Calculated properties

KIrHCl6 in No. 1 by r2SCAN+rVV10 -> average on-site plus induced spin moment μs per Ir 1 μ_B
LiFeMoO4Cl in No. 11 by r2SCAN+U -> average on-site plus induced spin moment μs per Fe 4 μ_B
Pb2NiPdO6 in No. 146 by r2SCAN+U -> average on-site plus induced spin moment μs per Ni 2 μ_B
Ba3MnSn2O9 in P-3m1 by r2SCAN+U -> average on-site plus induced spin moment μs per Mn 3 μ_B
KNa2MnS4 in No. 121 by r2SCAN+rVV10 -> average on-site plus induced spin moment μs per Mn 2 μ_B
Hf6MnGe2 in No. 189 by DFT-r2SCAN -> average on-site plus induced spin moment μs per Mn 2.57 μ_B
K2AgMnCl5 in No. 36 by r2SCAN+U+rVV10 -> average on-site plus induced spin moment μs per Mn 5 μ_B
layered perovskite potassium tetrafluoronickelate(II) by r2SCAN+U -> average on-site plus induced spin moment μs per Ni 2 μ_B
MnCuAs (copper manganese arsenide) in No. 62 by DFT-r2SCAN -> average on-site plus induced spin moment μs per Mn 4.56 μ_B
Cs3AgMn2Cl9 in No. 164 by DFT-r2SCAN -> average on-site plus induced spin moment μs per Mn 4.49 μ_B
Ba2LaMoO6 in No. 14 by r2SCAN+U -> average on-site plus induced spin moment μs per Mo 1 μ_B
CuPO3F·2H2O in No. 14 by r2SCAN+U+rVV10 -> average on-site plus induced spin moment μs per Cu 1 μ_B
Ca2VO3 in No. 164 by DFT-r2SCAN -> average on-site plus induced spin moment μs per V 2.83 μ_B
Cr4SnSe8 in No. 216 by DFT-r2SCAN -> average on-site plus induced spin moment μs per Cr 2.97 μ_B
SrPtSbO6 in No. 149 by DFT-r2SCAN -> average on-site plus induced spin moment μs per Pt 1 μ_B
Sr3VSi2O8 in P-3m1 by r2SCAN+U -> average on-site plus induced spin moment μs per V 3 μ_B